Simulation summary

HfZrNb2O8 (Pm)
functional: DFT-PBE
average of the 5 shortest interatomic distances from the Nb site: 2.100 Å